BePb3S4 [I-42m] | PET-OMAD-S (machine-learned potential) (remark: without LO-TO splitting) | highest optical phonon frequency at Γ 420 cm-1